Computed values

With r2SCAN+SOC, we obtain for VRb<sub>2</sub>SeS<sub>2</sub> [C2/m, no. 12] a valence-band spin splitting of 0.00 meV, an α (VB spin splitting) of 0.00 eV Å, a conduction-band spin splitting of 0.00 meV and a spin-splitting coefficient α for conduction electrons of 0.00 eV Å.
Calculations on PdY<sub>3</sub>Na<sub>3</sub>O<sub>8</sub> [R-3m, no. 166] with r2SCAN+SOC yield a valence-band spin splitting of 0.00 meV, an α (VB spin splitting) of 0.00 eV Å, a conduction-band spin splitting of 0.00 meV and a spin-splitting coefficient α for conduction electrons of 0.00 eV Å.
With r2SCAN+SOC, we obtain for KNH<sub>2</sub>SeO<sub>3</sub> [P2<sub>1</sub>/c, no. 14] a valence-band spin splitting of 0.00 meV, an α (VB spin splitting) of 0.00 eV Å, a conduction-band spin splitting of 0.00 meV and a spin-splitting coefficient α for conduction electrons of 0.00 eV Å.
With r2SCAN+SOC, we obtain for Sn3(AsO4)F3 [R3] a valence-band spin splitting of 9 meV and a conduction-band spin splitting of 61 meV.
Calculations on Au2Ga2Se3S [C2] with r2SCAN+SOC yield a valence-band spin splitting of 170 meV, a conduction-band spin splitting of 17 meV and a spin-splitting coefficient α for conduction electrons of 0.33 eV Å.
With r2SCAN+SOC, we obtain for C<sub>14</sub>H<sub>8</sub>F<sub>6</sub>N<sub>2</sub> [P2<sub>1</sub>/c, no. 14] a valence-band spin splitting of 0.00 meV, an α (VB spin splitting) of 0.00 eV Å, a conduction-band spin splitting of 0.00 meV and a spin-splitting coefficient α for conduction electrons of 0.00 eV Å.
Calculations on C14H8N2 [P21/c] with r2SCAN+SOC yield a valence-band spin splitting of 0.00 meV, an α (VB spin splitting) of 0.00 eV Å, a conduction-band spin splitting of 0.00 meV and a spin-splitting coefficient α for conduction electrons of 0.00 eV Å.
With r2SCAN+SOC, we obtain for SnIn<sub>2</sub>MgBr<sub>6</sub> [R3, no. 146] a valence-band spin splitting of 32 meV, a conduction-band spin splitting of 0.00 meV and a spin-splitting coefficient α for conduction electrons of 0.09 eV Å.
Calculations on LiO<sub>2</sub> [Pbca, no. 61] with r2SCAN+SOC yield a valence-band spin splitting of 0.00 meV, an α (VB spin splitting) of 0.00 eV Å, a conduction-band spin splitting of 0.00 meV and a spin-splitting coefficient α for conduction electrons of 0.00 eV Å.
Calculations on TiZrCa<sub>2</sub>Ge<sub>2</sub>O<sub>10</sub> [P-1, no. 2] with r2SCAN+SOC yield a valence-band spin splitting of 0.00 meV, an α (VB spin splitting) of 0.00 eV Å, a conduction-band spin splitting of 0.00 meV and a spin-splitting coefficient α for conduction electrons of 0.00 eV Å.
With r2SCAN+SOC, we obtain for C<sub>16</sub>H<sub>4</sub>F<sub>10</sub>N<sub>4</sub> [P-1, no. 2] a valence-band spin splitting of 0.00 meV, an α (VB spin splitting) of 0.00 eV Å, a conduction-band spin splitting of 0.00 meV and a spin-splitting coefficient α for conduction electrons of 0.00 eV Å.
Calculations on Ac<sub>2</sub>OC<sub>2</sub>N<sub>4</sub> [C2/c, no. 15] with r2SCAN+SOC yield a valence-band spin splitting of 0.00 meV, an α (VB spin splitting) of 0.00 eV Å, a conduction-band spin splitting of 0.00 meV and a spin-splitting coefficient α for conduction electrons of 0.00 eV Å.
Calculations on BaAgSb [I41md] with r2SCAN+SOC yield a valence-band spin splitting of 17 meV, a conduction-band spin splitting of 0.00 meV and a spin-splitting coefficient α for conduction electrons of 0.29 eV Å.
Calculations on RbLaCr2O8 [P4/nnc] with r2SCAN+SOC yield a valence-band spin splitting of 0.00 meV, an α (VB spin splitting) of 0.00 eV Å, a conduction-band spin splitting of 0.00 meV and a spin-splitting coefficient α for conduction electrons of 0.00 eV Å.
Calculations on PbTlI<sub>2</sub>Cl [Cmcm, no. 63] with r2SCAN+SOC yield a valence-band spin splitting of 0.00 meV, an α (VB spin splitting) of 0.00 eV Å, a conduction-band spin splitting of 0.00 meV and a spin-splitting coefficient α for conduction electrons of 0.00 eV Å.
With r2SCAN+SOC, we obtain for ScTeI [Pmmn, no. 59] a valence-band spin splitting of 0.00 meV, an α (VB spin splitting) of 0.00 eV Å, a conduction-band spin splitting of 0.00 meV and a spin-splitting coefficient α for conduction electrons of 0.00 eV Å.
With r2SCAN+SOC, we obtain for Bi<sub>2</sub>AcNa<sub>3</sub>S<sub>6</sub> [C2/m, no. 12] a valence-band spin splitting of 0.00 meV, an α (VB spin splitting) of 0.00 eV Å, a conduction-band spin splitting of 0.00 meV and a spin-splitting coefficient α for conduction electrons of 0.00 eV Å.
Calculations on VScO<sub>4</sub> [C2/m, no. 12] with r2SCAN+SOC yield a valence-band spin splitting of 0.00 meV, an α (VB spin splitting) of 0.00 eV Å, a conduction-band spin splitting of 0.00 meV and a spin-splitting coefficient α for conduction electrons of 0.00 eV Å.
With r2SCAN+SOC, we obtain for Rb2NaSc3F12 [R-3m] a valence-band spin splitting of 0.00 meV, an α (VB spin splitting) of 0.00 eV Å, a conduction-band spin splitting of 0.00 meV and a spin-splitting coefficient α for conduction electrons of 0.00 eV Å.
Calculations on CaMg<sub>5</sub>(CO<sub>3</sub>)(PO<sub>4</sub>)<sub>3</sub>(OH) [P-1, no. 2] with r2SCAN+SOC yield a valence-band spin splitting of 0.00 meV, an α (VB spin splitting) of 0.00 eV Å, a conduction-band spin splitting of 0.00 meV and a spin-splitting coefficient α for conduction electrons of 0.00 eV Å.
With r2SCAN+SOC, we obtain for AuPdAgO<sub>4</sub> [Imma, no. 74] a valence-band spin splitting of 0.00 meV, an α (VB spin splitting) of 0.00 eV Å, a conduction-band spin splitting of 0.00 meV and a spin-splitting coefficient α for conduction electrons of 0.00 eV Å.
Calculations on Sr<sub>3</sub>B<sub>4</sub>H<sub>12</sub>O<sub>3</sub> [Cmc2<sub>1</sub>, no. 36] with r2SCAN+SOC yield a valence-band spin splitting of 0.00 meV and a conduction-band spin splitting of 0.00 meV.
Calculations on PbBrF [P4/nmm] with r2SCAN+SOC yield a valence-band spin splitting of 0.00 meV, an α (VB spin splitting) of 0.00 eV Å, a conduction-band spin splitting of 0.00 meV and a spin-splitting coefficient α for conduction electrons of 0.00 eV Å.
Calculations on BaLaCuS3 [Pnma] with r2SCAN+SOC yield a valence-band spin splitting of 0.00 meV, an α (VB spin splitting) of 0.00 eV Å, a conduction-band spin splitting of 0.00 meV and a spin-splitting coefficient α for conduction electrons of 0.00 eV Å.